{"formula": "gas-phase ion-pair formation e⁻ + nPrSH → CH3CH2CH2S⁺ (rearranged) + H⁻ + e⁻", "case": "parent molecule: 1-propanethiol", "xc": "r²SCAN-D4//ωB97X-D3(BJ)", "remark": "not checked against measurements", "thermochemical threshold energy at 0 K [eV]": 9.77}
{"formula": "Mo4 adsorbed on single-layer 1T-HfS2", "case": "unreacted with the surface", "xc": "r²SCAN+rVV10", "remark": "this method missed its lab check; rests on an intact structure that is metastable against reacting with the surface; the flat form isn't level", "energy of the heaped or upright form less the flat-lying form [eV]": -0.57}
{"formula": "diamond cubic elemental silicon", "case": "germanium interstitial defect, charge +1, spin 1/2, about C3v symmetry, nucleus: Si with 4 Si at 2.35 to 2.36 Å, 4.51 Å from the atom with the most spin, mean of 3 alike", "xc": "DD-PBE0 on HSE06 geometries", "remark": "this charge is never the stable one; probably depends on the cell's size", "net spin on the atom (in its Voronoi cell) [electrons]": 0.017}
{"formula": "aqueous species Fe(C6H5N3)(H2O)5²⁺", "case": "octahedral, quintet, ligand bound by 1 ring N, protonated at ring N; ligand, in any protonation state: benzotriazole", "xc": "ωB97M-V/SMD//B3LYP-D4 with no outer waters", "Wiberg bond order from Fe to the ligand's ring N": 0.20, "lowest Wiberg bond order from Fe to water": 0.15, "highest Wiberg bond order from Fe to water": 0.16}
{"formula": "β-Si3N4", "sg": "P63/m", "case": "Gd on Si's site", "xc": "r²SCAN", "distance from the Gd atom to its nearest neighbour, N (charge 0) [Å]": 2.21, "displacement of the Gd atom from the lattice site (charge 0) [Å]": 2.15, "distance from the Gd atom to its nearest neighbour, N (charge -1) [Å]": 2.13, "displacement of the Gd atom from the lattice site (charge -1) [Å]": 0.18}
{"formula": "Co(Me-amd) adsorbed on Co/Si-terminated CoSi2(110)", "case": "Me-amd: N,N'-dimethylacetamidinate", "xc": "r²SCAN+rVV10//rev-vdW-DF2", "remark": "the same calculation in rev-vdW-DF2 missed its lab check", "formation energy (against Co(s), CH4(g), NH3(g) and H2(g)) [eV]": 2.49}
{"formula": "a-SiO2 carrying 1.4 free OH nm⁻²", "case": "top Si atom (originally bonded to 4 O) carrying 3 Me2amd (the surface has 3 H on its O atoms; Me2amd = N,N'-dimethylacetamidinate), A = 1.45 nm² per surface cell", "xc": "r²SCAN+rVV10", "remark": "another bridge of the slab opens too; one patch of a glass that a learned potential made; the site is in a strained three-membered ring; the surface is metastable, as it has a lower form", "Bader charge of the Si atom [e]": 3.27, "total Bader charge of the ligands [e]": -2.32, "outward displacement of the Si atom [Å]": 1.73, "length of the Si atom's shortest bond to the surface [Å]": 1.72, "number of the Si atom's remaining bonds to the surface": 2}
{"formula": "isolated system of one neutral tellurium atom and one neutral lead atom", "case": "lowest electronic state found, unrestricted calculation", "xc": "scalar-relativistic r²SCAN", "remark": "spin-contaminated, so the true ground state's may differ", "net number of unpaired spins (0.9 Å apart)": 0.00}
{"formula": "Hf0.5Zr0.5O2:Al (Pca2₁, 6.25% cation-site substitution, 1.56% of O sites vacant for charge balance)", "case": "film orientation (111), biaxial strain +1%, one Hf15Zr15Al2O63 SQS, switching path: uniform, polar ↔ spacer layer swap", "xc": "r²SCAN+rVV10", "remark": "the band's highest image may be no saddle; another path to the same state is lower", "volume per cation site (at the transition state) [Å³]": 34.84, "calculated band gap (at the transition state) [eV]": 4.02}
{"formula": "NH2 on the bare ruthenium (0001) surface", "case": "adsorbed as the whole molecule, 0.99 per square nanometre", "xc": "r²SCAN+rVV10", "net Bader charge on the adsorbate [e]": -0.36, "work function change on adsorption [eV]": -0.45, "magnitude of the adsorbate's Hirshfeld spin moment [μB]": 0.00}
{"formula": "gas-phase dissociative attachment (e + Fe(C4H6)(CO)2 → CO + Fe(C4H6)(CO)⁻)", "case": "ligand: butadiene", "xc": "PBE0-D3(BJ)//ωB97X-D3(BJ)", "remark": "not checked against measurements; a ground state's spin is unsure", "thermochemical threshold energy at 0 K [eV]": 0.33}
{"formula": "a-Ga2O3", "case": "O atom (bonded to 3 Ga; 3.82 Å from the defect) at interstitial H (charge +1; as a hydroxyl; nearest metals Ga at 2.3 Å, Ga at 2.4 Å, Ga at 2.5 Å, Ga at 2.7 Å and Ga at 3.1 Å)", "xc": "r²SCAN", "remark": "such values missed their lab check; a learned potential made the glass", "quadrupole coupling C_Q of ¹⁷O [MHz]": 4.18, "field-gradient asymmetry η": 0.09}
{"formula": "sphalerite-type ZnO with Mg occupying 50% of the cation sublattice", "case": "cell and ions relaxed to zero stress, single Zn24Mg24O48 SQS cell", "xc": "HSE06 on r²SCAN+rVV10 geometries", "remark": "not checked against measurements", "energy relative to the wurtzite phase [meV per formula unit]": 33.8}
{"formula": "orthorhombic GaLi2", "sg": "Cmcm", "case": "r2SCAN-optimized geometry with lattice parameters c < a < b", "xc": "HSE", "mean Fermi velocity [×10⁵ m/s]": 10.4}
{"formula": "the gas-phase dissociative electron attachment e⁻ + SbOCl → SbO⁻ + Cl", "xc": "CCSD(T)//ωB97X-D3(BJ)", "remark": "not checked against measurements", "thermochemical threshold energy at 0 K [eV]": 1.91}
{"formula": "elementary step SiClI2* + * → SiClI* + I* on Mo3Si(110) with Si termination", "xc": "r²SCAN+rVV10//rev-vdW-DF2", "remark": "not checked against measurements", "reaction energy (each species adsorbed separately) [eV]": 0.04}
{"formula": "GeTe", "sg": "R3m", "case": "polar rhombohedral structure, in tension along [10-10], other stresses relaxed", "xc": "r²SCAN", "true tensile stress (at 1% tensile strain) [GPa]": 0.67, "true tensile stress (at 1.75% tensile strain) [GPa]": 1.01, "true tensile stress (at 2.1% tensile strain) [GPa]": 1.09}
{"formula": "gas-phase dissociative ionization e⁻ + ZnMe(CF3) → ZnMe⁺ + CF3 + 2 e⁻", "xc": "ωB97M-V//ωB97X-D3(BJ)", "remark": "not checked against measurements", "thermochemical threshold energy at 0 K [eV]": 10.54}
{"formula": "the reaction SiI3CH2CHCH2* → CH2CHCH2* + SiI3* on Si-terminated MnP-type RhSi(011) (axes b < a < c)", "xc": "harmonic transition-state theory on optB88-vdW//rev-vdW-DF2", "remark": "the same calculation in rev-vdW-DF2 missed its lab check on barriers; a reactant or product has no intact minimum", "log10 of the forward rate constant in s⁻¹ (200 °C)": 4.4, "log10 of the forward rate constant in s⁻¹ (300 °C)": 6.1, "log10 of the forward rate constant in s⁻¹ (400 °C)": 7.3, "log10 of the reaction probability per collision from the gas (300 °C)": -0.5}
{"formula": "cyclo-CCCHCHCHCH adsorbed on Rh(211)", "xc": "rev-vdW-DF2", "shortest bond from adsorbate C to surface Rh [Å]": 2.03, "longest C-C bond length within the adsorbate [Å]": 1.45}
{"formula": "pair of C40-VSi2(0001) leads joined through 2.8 × 10¹⁴ atoms cm⁻² of oxygen", "case": "listed in order from bottom to top, close-packed rows aligned in plane", "xc": "RPBE", "remark": "the same calculation in r2SCAN missed its lab check; an idealized interface", "work of separation (at the weakest cut) [J/m²]": 2.40}
{"formula": "cubic Ir (iridium)", "sg": "Fm-3m", "case": "interstitial boron at an intrinsic stacking fault on the (111) plane", "xc": "r²SCAN", "remark": "not checked against measurements", "segregation energy (on the lowest site in the fault, negative if bound) [eV]": 0.248, "segregation energy (on the lowest site near the fault, negative if bound) [eV]": 0.029}
{"formula": "peroxo species hosting self-trapped holes (charge state +2) in amorphous InGaZnO4 from a 3 K/ps quench", "case": "within a few angstroms of a valence-band-edge oxygen atom, originally with zinc neighbors at 1.89, 1.94, 1.99 and 2.10 Å", "xc": "r²SCAN", "remark": "a learned potential made the glass; not checked against measurements, and a related check on crystals missed; a single hole may be bound too weakly; one site in one model; a lower form of another sort isn't counted", "transition level below conduction band (+2/+1) [eV]": 0.70, "transition level above valence band (+2/+1) [eV]": 0.64}
{"formula": "single nitrogen adatom on the clean (001) face of tetragonal W2N isostructural with β-Mo2N", "xc": "transition-state theory on rev-vdW-DF2", "remark": "the same calculation in r2SCAN+rVV10 missed its lab check on barriers; the adatom is metastable, as it's lower once it enters or rearranges the surface; the surface is metastable, as it has a lower form", "rate per path of hopping in the easiest direction (25 °C) [s⁻¹]": 2.4, "rate per path of hopping in the easiest direction (100 °C) [s⁻¹]": 850, "rate per path of hopping in the easiest direction (250 °C) [s⁻¹]": 700000, "rate per path of hopping in the easiest direction (400 °C) [s⁻¹]": 2.8e+07}
{"formula": "BiPh3 adsorbed on hydroxylated α-Al2O3(0001), with 15.3 bridging OH per nm²", "case": "adsorbed as the whole molecule, 0.73 per square nanometre", "xc": "RPBE-D3//r²SCAN+rVV10", "remark": "not checked against measurements", "adsorption energy (negative if bound) [eV]": -1.29}
{"formula": "hydroxylated m-HfO2(-111) with terminal and bridging OH coverages of 2.3 and 2.3 nm⁻²", "case": "C atom (in C5HF6O2; bonded to O and 2 C; one of 2 alike) of reacted hexafluoroacetylacetone (enol) (split into C5HF6O2 (on Hf) and H (on O)), at a coverage of 0.76/nm²", "xc": "PBEsol ΔSCF on r²SCAN+rVV10 geometries", "remark": "not checked against measurements; other products may be lower; less sure, as electrons probably drifted into a level that the hole pulls down", "core-level C 1s binding-energy shift (relative to C bonded to O and 2 C in gaseous Hhfac, 1.23, 1.43 and 1.54 Å from its heavy neighbours) [eV]": -1.70}
{"formula": "Mo(PhEt)2 adsorbed on Mo(111)", "case": "PhEt: ethylbenzene", "xc": "detailed balance with unit sticking on rev-vdW-DF2", "remark": "this method missed its lab check on binding energies; some starts fell apart, so it may be short-lived", "log10 of the desorption rate constant in s⁻¹ (200 °C)": -5.5, "log10 of the desorption rate constant in s⁻¹ (300 °C)": -1.4, "log10 of the desorption rate constant in s⁻¹ (400 °C)": 1.4}
{"formula": "isolated system of one neutral nitrogen atom and one neutral titanium atom", "case": "lowest electronic state identified", "xc": "scalar-relativistic r²SCAN", "highest occupied orbital energy (0.1 Å apart) [eV]": -2.20, "highest occupied orbital energy (0.125 Å apart) [eV]": -4.43, "highest occupied orbital energy (0.15 Å apart) [eV]": -4.56, "highest occupied orbital energy (0.2 Å apart) [eV]": -4.71, "highest occupied orbital energy (0.25 Å apart) [eV]": -4.75, "highest occupied orbital energy (0.3 Å apart) [eV]": -4.40}
{"formula": "rutile stannic oxide", "case": "tin monovacancy, charge -2, spin 1, about Ci symmetry, nucleus: Sn with 6 O at 2.04 to 2.07 Å, 3.96 Å from the atom with the most spin, mean of 2 alike", "xc": "r²SCAN on HSE06 geometries", "remark": "this charge is never the stable one; the isotropic part lacks core polarization", "isotropic ¹¹⁹Sn hyperfine coupling a [MHz]": 14.6, "axial ¹¹⁹Sn hyperfine coupling b (A∥ = a + 2b) [MHz]": -0.26}
{"formula": "reaction AlH(iPr-amd)* → Al(iPr-amd)* + H* on Cu(111)", "case": "iPr-amd: N,N'-diisopropylacetamidinate", "xc": "harmonic transition-state theory on RPBE//rev-vdW-DF2", "log10 of the forward rate constant in s⁻¹ (200 °C)": 12.7, "log10 of the forward rate constant in s⁻¹ (300 °C)": 12.9, "log10 of the forward rate constant in s⁻¹ (400 °C)": 13.0, "log10 of the backward rate constant in s⁻¹ (300 °C, per site at unit coverages)": 11.5}
{"formula": "single Mn atom on suspended graphene with a hexavacancy (one C6 ring missing) whose 6 rim atoms are each saturated with one H", "xc": "r²SCAN+rVV10", "remark": "this method missed its lab check", "binding energy (at its deepest site, against the free atom, positive if bound) [eV]": 0.77, "energy relative to the free atom (at the transition state for passing through) [eV]": 0.79, "energy relative to bulk Mn (at its deepest site) [eV]": 2.68, "energy relative to bulk Mn (at the transition state for passing through) [eV]": 4.25, "energy relative to an adatom on the pristine sheet (at its deepest site) [eV]": -0.36, "energy relative to an adatom on the pristine sheet (at the transition state for passing through) [eV]": 1.20}
{"formula": "regular Si-O bond near the interface of HfO2/SiO2 on Si(001)", "case": "1.7 Å into the amorphous SiO2 from interface 1, the upper (001) face of Si against SiO2, total charge 0, reaction: among the atoms of Si-O + H2, a step that breaks Hf-H and H-H and forms O-H and Si-H", "xc": "r²SCAN+rVV10", "remark": "one path at one site in one model; not checked against measurements", "reaction energy (final less initial state) [eV]": 2.02}